According to PBE+D3(BJ), a Te substitutional on Cl (site 1 of 3) in monoclinic NbCl4 (space group C2/m) (substituted fraction x = 1/24) has a cell spin magnetic moment of 0.999 μ_B and a largest on-site spin moment of 0.350 μ_B. At the r2SCAN meta-GGA level, the (110) surface of FeCo2Ni3 (space group P4mm) (3.5 Å film) shows an electronic density of states near the Fermi level (within about 0.2 eV) of 0.960 states/eV per atom, a spin polarisation in the vicinity of the Fermi level of -69.32 % and a largest on-site spin moment of 3.173 μ_B. At the r2SCAN meta-GGA level, a (101) slab of cooperite (PtS) (film 12.1 angstroms in thickness) shows a valence band maximum below the vacuum level of 5.59 eV. According to WC, TlIn2SbS4 (space group I-42m) has a m_h* (harmonic average over directions) of 0.535 m₀.